Simulation summary

LDA predicts that NbW₄V₅ intermetallic (space group P4/mmm) (lattice parameters set to NbW₄Mo₅ values) has a density of states within about 0.2 eV of the Fermi level of 1.065 states/eV per atom. HSE06 predicts that IrCuZn₆ intermetallic (space group Pmm2) has a density of states within about 0.2 eV of the Fermi level of 0.251 states/eV per atom.